First-principles data

compound; space group; case; functional; remark; result; measured
Bi3SbTe6; Cm; 2D sheet, 2-layer stack; PET-MAD-S 1.6+D3(BJ) (machine-learned potential); -; cleavage energy 0.34 J/m²; -
CoNiSi2(1 0 0) surface; Pmn2_1; 9.5 Å thin film; vdW-DF-C09; doubtful: it includes the strain energy of another functional's geometry; surface energy 2.58 J/m²; -
ZB indium phosphide; -; -; HSE06; -; "theoretical widest gap near the Fermi level 1.337 eV; theoretical gap between filled and empty levels 1.337 eV"; band gap 1.34 eV (298 K)
ordered AuZn0.75Cd0.25; R-3m; -; PBE; doubtful: it includes the strain energy of another functional's geometry; formation energy -0.09 eV per atom; -
ordered Mg0.5Zn0.5SnO2; P4/mmm; -; MACE-MPA-0 (machine-learned potential); -; volume 14.0 Å³ per atom; -
ordered Mg0.5Cd0.5SnO3; R3; -; MACE-MPA-0 (machine-learned potential); -; formation energy -1.91 eV per atom; -
YIn2N3(0 1 0) surface; Immm; 9.7 Å thin film; PBE; -; electron affinity 3.71 eV; -
Zr3Nb2Ga3; P6_3/mcm; point defect Zn_Ga, 1 out of 12; r2SCAN+rVV10; doubtful: it includes the strain energy of another functional's geometry; substitution energy 1.24 eV; -
antifluorite Li2S; Fm-3m; (110) surface, 6.0 Å film; PET-MAD-S 1.6 (machine-learned potential); -; surface energy 0.62 J/m²; -
CoNi3Si8; Pm-3m; -; LDA; -; density of states within about 0.4 eV of the Fermi level 0.215 states/eV per atom; -
AgCuS; Cmcm; Co substituting for Cu, under +1.5% of biaxial strain in the (001) plane, 1 in 8; PBE; -; substitution energy 0.87 eV; -
MAX-phase Ti2AlN; -; point defect O_i^0, 32-atom simulation cell; PBE; -; density of states within about 0.4 eV of the Fermi level 0.420 states/eV per atom; -